We ran optPBE-vdW on the Ag_Zr defect in ZrNi2Si2 (#139) (1/5 substitution) and found that its electronic DOS in a window of about ±0.4 eV centered on the Fermi energy is 0.578 states/eV per atom. We ran GGA-PBEsol on the neutral Zr_Hf defect in ordered Hf0.5Zr1.5N (#164) (periodic cell with 36 atoms) and found that its electronic DOS in a window of about ±0.4 eV centered on the Fermi energy is 0.757 states/eV per atom. We ran rSCAN on the neutral Mg_Al defect (12-fold site) in SrMg7Al5 (#8) (periodic cell with 26 atoms) and found that its electronic DOS in a window of about ±0.4 eV centered on the Fermi energy is 0.362 states/eV per atom. When the Lu_Pt defect (site 2 of 3) in Pt3Al (#127) (1/24 substitution) is calculated with r²SCAN, the electronic DOS in a window of about ±0.4 eV centered on the Fermi energy is 0.419 states/eV per atom. When neutral vanadium on the tungsten site (site 2 of 2) in V2W3N5 (#187) (periodic cell with 40 atoms) is calculated with r2SCAN+rVV10, the electronic DOS in a window of about ±0.4 eV centered on the Fermi energy is 0.408 states/eV per atom. When the neutral V_Mg defect in Mg2Pt6B (#225) (periodic cell with 36 atoms) is calculated with SCAN+rVV10, the electronic DOS in a window of about ±0.4 eV centered on the Fermi energy is 0.538 states/eV per atom. When the Al_Fe defect in hexagonal FeGe (1/18 substitution) is calculated with GGA-PBEsol, the electronic DOS in a window of about ±0.4 eV centered on the Fermi energy is 0.821 states/eV per atom, the spin polarization near E_F is -47.11 %, the cell spin magnetic moment is 19.93 Bohr magnetons and the largest local magnetic moment (spin contribution) is 1.616 Bohr magnetons. When the Te_S defect (next to 2 Mo and 1 Ta) in Ta2NbMoS8 (#25) (1/16 substitution) is calculated with HSE06+D3(BJ), the electronic DOS in a window of about ±0.4 eV centered on the Fermi energy is 0.378 states/eV per atom. When Ag substituting for Mo in Nb2TiMoC4 (I-4m2) (1 in 4) is calculated with r²SCAN, the electronic DOS in a window of about ±0.4 eV centered on the Fermi energy is 0.399 states/eV per atom. We ran GGA-PBEsol on the Sn_In defect in PaRu2In (#139) (biaxial ε_∥ = -0.8% on (001), 25% Sn) (remark: doubtful: the average over energy may be far from the value at the Fermi level itself, and can even change the other way) and found that its electronic DOS in a window of about ±0.4 eV centered on the Fermi energy is 1.099 states/eV per atom. We ran GGA-PBEsol on the neutral V_Sb defect in MgAgAs-type ErPtSb (periodic cell with 24 atoms) and found that its electronic DOS in a window of about ±0.4 eV centered on the Fermi energy is 1.854 states/eV per atom, its spin polarization near E_F is -85.21 %, its cell spin magnetic moment is 21.6 Bohr magnetons and its largest local magnetic moment (spin contribution) is 2.631 Bohr magnetons. When Cd substituting for Ga in MoMnGaC (P-3m1) (1 in 8) is calculated with GGA-PBEsol, the electronic DOS in a window of about ±0.4 eV centered on the Fermi energy is 0.514 states/eV per atom, the spin polarization near E_F is -17.74 %, the cell spin magnetic moment is 17.57 Bohr magnetons and the largest local magnetic moment (spin contribution) is 2.156 Bohr magnetons. We ran rev-vdW-DF2 on the neutral V_Al defect (9-fold site) in Ta5Al3 (#69) (periodic cell with 32 atoms) and found that its electronic DOS in a window of about ±0.4 eV centered on the Fermi energy is 0.576 states/eV per atom. We ran GGA-PBEsol on a neutral As interstitial in Sc5TiAs6 (C2/m) (36-atom cell) (remark: doubtful: the cell isn't fully relaxed) and found that its electronic DOS in a window of about ±0.4 eV centered on the Fermi energy is 0.347 states/eV per atom. We ran WC on Zr2V3Ir (R-3m) (remark: doubtful: the average over energy may be far from the value at the Fermi level itself, and can even change the other way) and found that its electronic DOS in a window of about ±0.4 eV centered on the Fermi energy is 0.904 states/eV per atom. We ran optB88-vdW on La8Si5As (#82) and found that its electronic DOS in a window of about ±0.4 eV centered on the Fermi energy is 0.689 states/eV per atom.